crystal, method, calculated band gap [eV]
α-lithium aluminate, TASK, 9.14